First-principles data

| formula | space group | case | functional | remark | result |
|---|---|---|---|---|---|
| ordered Hf₀.₅Zr₀.₅O₂ | Pc | C substituting for O neighboring Sc substituting for Hf, orthorhombic (polar), (001) planes occupied alternately by Hf and Zr, defect charge +1, O site with CN = 3, C1 local symmetry | r²SCAN | the structure may be metastable in r2SCAN; the ground state's spin is unsure | shortest defect bond length d_C-O from a single-k-point calculation in the 96-site supercell 1.427 Å; net μ_spin 0 Bohr magnetons |
| trimethylsilylated α-cristobalite SiO₂(101) (2.4 OSiMe3/nm², 2.4 OH/nm²) | - | C atom (in a molecule with no bond to the surface; bonded to O and 2 C; one of 2 alike) of intact adsorbed 2,2,6,6-tetramethyl-3,5-heptanedione (enol), at a coverage of 0.61/nm² | r²SCAN+rVV10 | one of several forms of this termination | C-O bond distance 1.32 Å; d_min(C–C) 1.37 Å; maximum C–C bond length 1.51 Å; height h above the top non-H atom of the adsorbate-free slab 1.2 Å |
| fluorinated wurtzite ZnO(101̄0) with 11.9 F per nm² | - | C atom (bonded to O and 2 C; one of 2 alike) of intact adsorbed acetylacetone (enol), at a coverage of 0.75/nm² | r²SCAN+rVV10 | the surface is metastable, as it has a lower form; at best metastable, as a reacted form is lower; a bond of the surface opens | C-O bond distance 1.29 Å; d_min(C–C) 1.40 Å; maximum C–C bond length 1.49 Å; height h above the top non-H atom of the adsorbate-free slab 2.0 Å |
| bare β-Si3N4(0001) | - | C atom (in CO; bonded to O, and to N and Si of the surface) of reacted Mo(CO)6 (split into C5MoO5 (on N and Si) and CO (on N and Si)), coverage 0.67 per nm² | r²SCAN+rVV10 | the surface is metastable, as it has a lower form; other products may be lower | C-O bond distance 1.20 Å; carbon–nitrogen bond distance to the surface 1.44 Å; carbon–silicon bond distance to the surface 2.01 Å; height h above the top non-H atom of the adsorbate-free slab 0.7 Å |
| (2×2) phase of fcc-site O on Ir(111) at 1/4 ML coverage | - | C atom (bonded to O and Co, and to 3 Ir of the surface) of intact adsorbed Co(CO)3(NO), at a coverage of 0.98/nm² | r²SCAN+rVV10 | partly dissociated, with a bond stretched by over 18%; at best metastable, as a reacted form is lower | C-O bond distance 1.24 Å; C-Co bond distance 1.92 Å; shortest adsorbate–surface C–Ir distance 2.11 Å; maximum C–Ir bond distance to the substrate 2.56 Å; height h above the top non-H atom of the adsorbate-free slab 0.5 Å |